{"formula": "B1 magnesium monoxide", "case": "V_O–B_Mg complex, charge 0, spin 1/2, about Cs symmetry, nucleus: Mg with 5 O at 2.04 to 2.11 Å, 3.9 Å from the atom with the most spin", "xc": "DD-PBE0 on HSE06 geometries", "C_Q(²⁵Mg) [MHz]": 2.34, "atomic spin population (Voronoi partitioning) [electrons]": 0.113}
{"formula": "α-Al2O3", "sg": "R-3c", "case": "La on Al's site next to Mg on Al's site, charge 0, spin 1/2, about C1 symmetry, nucleus: Mg with 6 O at 1.89 to 2.27 Å, part of the defect, 2.27 Å from the atom with the most spin", "xc": "DD-PBE0 on HSE06 geometries", "remark": "the sign means little, as η is near 1", "C_Q(²⁵Mg) [MHz]": 8.77}